Formula, Case, Functional, Result
an isolated pair of neutral Kr and Te atoms, lowest electronic state found, scalar-relativistic r2SCAN, HOMO eigenvalue at an interatomic distance of 0.3 Å -4.45 eV; HOMO eigenvalue at an interatomic distance of 0.35 Å -3.31 eV; HOMO eigenvalue at an interatomic distance of 0.4 Å -3.05 eV; HOMO eigenvalue at an interatomic distance of 0.45 Å -3.44 eV; HOMO eigenvalue at an interatomic distance of 0.5 Å -3.54 eV; HOMO eigenvalue at an interatomic distance of 0.6 Å -4.31 eV
an isolated pair of neutral In and Au atoms, lowest electronic state found, scalar-relativistic r2SCAN, HOMO eigenvalue at an interatomic distance of 0.9 Å -6.24 eV; HOMO eigenvalue at an interatomic distance of 1 Å -6.51 eV; HOMO eigenvalue at an interatomic distance of 1.1 Å -6.11 eV; HOMO eigenvalue at an interatomic distance of 1.2 Å -5.35 eV; HOMO eigenvalue at an interatomic distance of 1.3 Å -4.62 eV; HOMO eigenvalue at an interatomic distance of 1.4 Å -4.14 eV
isolated neutral He–Bi diatomic system, putative electronic ground state, scalar-relativistic r2SCAN, HOMO eigenvalue at an interatomic distance of 2.4 Å -4.96 eV; HOMO eigenvalue at an interatomic distance of 2.6 Å -5.18 eV; HOMO eigenvalue at an interatomic distance of 2.8 Å -5.32 eV; HOMO eigenvalue at an interatomic distance of 3 Å -5.41 eV; HOMO eigenvalue at an interatomic distance of 3.25 Å -5.48 eV
isolated neutral In–Ta diatomic system, putative electronic ground state, scalar-relativistic r2SCAN, HOMO eigenvalue at an interatomic distance of 1.5 Å -4.14 eV; HOMO eigenvalue at an interatomic distance of 1.6 Å -4.08 eV; HOMO eigenvalue at an interatomic distance of 1.8 Å -4.27 eV; HOMO eigenvalue at an interatomic distance of 2 Å -3.75 eV; HOMO eigenvalue at an interatomic distance of 2.2 Å -3.55 eV; HOMO eigenvalue at an interatomic distance of 2.4 Å -3.46 eV
isolated neutral B–Y diatomic system, putative electronic ground state, scalar-relativistic r2SCAN, HOMO eigenvalue at an interatomic distance of 1.5 Å -3.81 eV; HOMO eigenvalue at an interatomic distance of 1.6 Å -3.44 eV; HOMO eigenvalue at an interatomic distance of 1.8 Å -3.50 eV; HOMO eigenvalue at an interatomic distance of 2 Å -3.89 eV
an isolated pair of neutral Zr and Re atoms, lowest electronic state found, scalar-relativistic r2SCAN, HOMO eigenvalue at an interatomic distance of 1.4 Å -3.20 eV; HOMO eigenvalue at an interatomic distance of 1.5 Å -3.45 eV; HOMO eigenvalue at an interatomic distance of 1.6 Å -3.75 eV; HOMO eigenvalue at an interatomic distance of 1.8 Å -3.53 eV; HOMO eigenvalue at an interatomic distance of 2 Å -3.78 eV
isolated neutral Zr–Au diatomic system, putative electronic ground state, scalar-relativistic r2SCAN, HOMO eigenvalue at an interatomic distance of 1.4 Å -3.89 eV; HOMO eigenvalue at an interatomic distance of 1.5 Å -3.71 eV; HOMO eigenvalue at an interatomic distance of 1.6 Å -3.50 eV; HOMO eigenvalue at an interatomic distance of 1.8 Å -3.22 eV; HOMO eigenvalue at an interatomic distance of 2 Å -3.26 eV; HOMO eigenvalue at an interatomic distance of 2.2 Å -3.42 eV
isolated neutral Fe–Ag diatomic system, putative electronic ground state, scalar-relativistic r2SCAN, HOMO eigenvalue at an interatomic distance of 0.7 Å -4.38 eV; HOMO eigenvalue at an interatomic distance of 0.8 Å -4.44 eV; HOMO eigenvalue at an interatomic distance of 0.9 Å -4.59 eV; HOMO eigenvalue at an interatomic distance of 1 Å -4.68 eV; HOMO eigenvalue at an interatomic distance of 1.1 Å -4.38 eV; HOMO eigenvalue at an interatomic distance of 1.2 Å -4.09 eV